DFT results

Calculations on WMo2Mn5B2 [P4/mbm] with r²SCAN yield a N_5d(EF) of W in states/(eV·W atom) of 0.43, a N_4d(EF) of Mo in states/(eV·Mo atom) of 0.82, a N_3d(EF) of Mn in states/(eV·Mn atom) of 0.69 and a N_2p(EF) of B in states/(eV·B atom) of 0.20.
Calculations on RePCl9 [P-1, #2] with r²SCAN+rVV10 yield a hull distance of 0.0 meV/atom, a crystal binding energy relative to isolated atoms of 3.04 eV per atom, a crystal density of 3.27 g cm⁻³ and a formation energy E_f calculated with spin–orbit coupling (SOC) of -0.907 eV per atom.
Calculations on Zr2GaSn [P21/m, #11] with r²SCAN yield a reflectivity (450 nm) of 42 %, a reflectivity (550 nm) of 48 %, a reflectivity (633 nm) of 48 % and a reflectivity (650 nm) of 48 %.
With r²SCAN, we obtain for Sr3Ta2O7 [I4/mmm, #139] a shear modulus μ of 77.2 GPa, a Young's modulus (Y) of 200 GPa, a Poisson ratio of 0.30, a crystal density of 7.31 g cm⁻³, a bulk modulus −V(∂P/∂V) of 164 GPa and a universal anisotropic index of 0.77.